1. Mg3Cd3S5Se (P3m1): DFT-PBEsol (remark: without LO-TO splitting) maximum zone-center phonon frequency (no LO-TO splitting) 373 1/cm
2. SnPb2MgS4 (P2/m, no. 10), uniaxially strained by +2.4% along [100]: DFT-PBEsol (remark: without LO-TO splitting) maximum zone-center phonon frequency (no LO-TO splitting) 242 1/cm
3. Cu3Ti (Pmmn, no. 59), uniaxially strained by -3% along [010]: EAM (force field) (remark: without LO-TO splitting) maximum zone-center phonon frequency (no LO-TO splitting) 289 1/cm
4. RhBr3 (C2/m): DFT (LDA) (remark: without LO-TO splitting) maximum zone-center phonon frequency (no LO-TO splitting) 268 1/cm
5. NbRh5 (Cmmm), +2.4% biaxial strain in the (001) plane, other dimensions held: PET-OMAD-S (machine-learned potential) (remark: without LO-TO splitting) maximum zone-center phonon frequency (no LO-TO splitting) 217 1/cm
6. ZnFe6Ge (P4/mmm, no. 123), (001) biaxial strain, ε_∥ = +1.6%, ε_⊥ = 0: DFT-r2SCAN (remark: without LO-TO splitting) maximum zone-center phonon frequency (no LO-TO splitting) 292 1/cm
7. MoSeTe (P-3m1, no. 164): r²SCAN+rVV10 (remark: without LO-TO splitting) maximum zone-center phonon frequency (no LO-TO splitting) 295 1/cm
8. NbZrAs (I4/mmm, no. 139), -0.8% equibiaxial strain in (001): DFT-HSE06 (remark: without LO-TO splitting) maximum zone-center phonon frequency (no LO-TO splitting) 295 1/cm
9. NiAs-type SnAu, -1.2% equibiaxial strain in (0001): DFT-PBEsol (remark: without LO-TO splitting) maximum zone-center phonon frequency (no LO-TO splitting) 158 1/cm
10. Fe6AlGaSi4 (I4/mmm), +3% uniaxial strain along [001]: DFT-r2SCAN (remark: without LO-TO splitting) maximum zone-center phonon frequency (no LO-TO splitting) 433 1/cm
11. CdCaCs2Sb2 (P-4m2, no. 115): N12 (remark: without LO-TO splitting) maximum zone-center phonon frequency (no LO-TO splitting) 191 1/cm
12. TiTaW4 (Cmmm): EAM (force field) (remark: without LO-TO splitting) maximum zone-center phonon frequency (no LO-TO splitting) 273 1/cm